Calculated properties

When N_O (site 1 of 3) in WPO₅ (#15) (1-in-20 replacement) is calculated with HSE12, the DOS within ~0.4 eV of EF is 0.175 states/eV per atom.
We ran N12 on Zr_Hf in HfTaGe (#139) (doped with 10% zirconium) and found that its DOS within ~0.4 eV of EF is 0.479 states/eV per atom.
When Sb_Te (next to 1 Ti and 2 Zr) in HfZr₂TiTe₈ (#10) (1-in-16 replacement) is calculated with OFR2, the DOS within ~0.4 eV of EF is 0.333 states/eV per atom.
When NbIn (#139) is calculated with HSE (remark: doubtful: the cell's symmetry or starting geometry may have kept it from a lower structure), the DOS within ~0.4 eV of EF is 0.510 states/eV per atom.
We ran r²SCAN on Fe₈Co₂Pd₄CuNi (#139) and found that its DOS within ~0.4 eV of EF is 0.719 states/eV per atom, its electron spin polarization in an energy window around EF is -63.58 % and its largest on-site spin moment is 2.984 Bohr magnetons.
When S substituting for Se in In3Se4 (P-43m) (1 in 16) is calculated with r²SCAN+SOC, the DOS within ~0.4 eV of EF is 0.340 states/eV per atom.
We ran GGA-PBEsol on v_Cu (q = 0) in Ra₂CuPoO₆ (#225) (supercell of 40 atoms) and found that its DOS within ~0.4 eV of EF is 0.511 states/eV per atom.
We ran r²SCAN on LiMgPdSn (F-43m) and found that its DOS within ~0.4 eV of EF is 0.257 states/eV per atom.